Simulation summary

DFT-r2SCAN run on orthorhombic LaLuO3, -3.6% biaxial (100) strain at constant perpendicular cell length finished: mean nearest-neighbour distance = 2.190 Å, shortest O–X distance (X in the first shell) = 2.157 Å, longest O bond length in the first coordination shell = 2.471 Å
DFT-HSE06 run on cubic AgO3Ta, fixed KTaO3 cell finished: mean nearest-neighbour distance = 2.158 Å, mean bond length between the Ag site and its 12 nearest neighbours = 2.819 Å
DFT-PBEsol run on cubic AsFeMn2 (#216), +1% [111] uniaxial strain, lateral dimensions fixed finished: mean nearest-neighbour distance = 2.443 Å, shortest As–X distance (X in the first shell) = 2.442 Å, longest As bond length in the first coordination shell = 2.470 Å
DFT-r2SCAN run on tetragonal Ir3Ru13 (#123), fixed Fe13Ir3 cell finished: mean nearest-neighbour distance = 2.515 Å, mean first-shell distance ⟨R⟩ for the Ru site = 2.652 Å
DFT-r2SCAN run on cubic perovskite BaNiO3, fixed SrNiO3 cell finished: mean nearest-neighbour distance = 2.059 Å, mean bond length between the Ba site and its 12 nearest neighbours = 2.689 Å
DFT-PBEsol run on orthorhombic CdCs2Si (#63), fixed Cs2ZnSi cell finished: mean nearest-neighbour distance = 3.078 Å, mean bond length between the Cd site and its 2 nearest neighbours = 2.508 Å
DFT-r2SCAN run on tetragonal Ga5IrZr (#123), +2% biaxial (001) strain at constant perpendicular cell length finished: mean nearest-neighbour distance = 2.656 Å, shortest Ir–X distance (X in the first shell) = 2.548 Å, longest Ir bond length in the first coordination shell = 2.548 Å
DFT-r2SCAN run on rhombohedral S2Se2Sn7Te3 (#166), fixed Pb7S2Se2Te3 cell finished: mean nearest-neighbour distance = 3.100 Å, mean bond length between the Sn site and its 6 nearest neighbours = 3.137 Å
r2SCAN+rVV10 run on PtZrVTe6 (Cm) finished: mean nearest-neighbour distance = 2.719 Å, mean bond length between the Pt site and its 6 nearest neighbours = 2.718 Å
DFT-r2SCAN run on monoclinic Mo9Ta2 (#12), shear strain of +0.75% between the [001] and [010] directions finished: mean nearest-neighbour distance = 2.722 Å, shortest Ta–X distance (X in the first shell) = 2.769 Å, longest Ta bond length in the first coordination shell = 2.790 Å
DFT-HSE06 run on tetragonal AsNb9O25 (#85), +3% [110] uniaxial strain, lateral dimensions fixed finished: mean nearest-neighbour distance = 1.823 Å, shortest Nb–X distance (X in the first shell) = 1.759 Å, longest Nb bond length in the first coordination shell = 2.453 Å
r2SCAN+rVV10 run on orthorhombic OSn (#62), fixed PbO cell finished: mean nearest-neighbour distance = 2.122 Å, mean bond length between the Sn site and its 3 nearest neighbours = 2.158 Å
DFT-r2SCAN run on chalcopyrite CuTe2Tl, shear strain of +2.25% between the [100] and [001] directions finished: mean nearest-neighbour distance = 2.656 Å, shortest Te–X distance (X in the first shell) = 2.571 Å, longest Te bond length in the first coordination shell = 2.581 Å
DFT-r2SCAN run on 1T-PdSe2, shear strain of +1.2% between the [0001] and [1-100] directions finished: mean nearest-neighbour distance = 2.526 Å, shortest Pd–X distance (X in the first shell) = 2.526 Å, longest Pd bond length in the first coordination shell = 2.528 Å
DFT-r2SCAN run on tetragonal Al12CoPt3 (#123), -2.25% biaxial (001) strain at constant perpendicular cell length finished: mean nearest-neighbour distance = 2.647 Å, shortest Pt–X distance (X in the first shell) = 2.668 Å, longest Pt bond length in the first coordination shell = 2.768 Å
DFT-r2SCAN run on rhombohedral AlNb2Pt4Ti (#166), fixed TiNb2Ru4Al cell finished: mean nearest-neighbour distance = 2.525 Å, mean bond length between the Pt site and its 8 nearest neighbours = 2.706 Å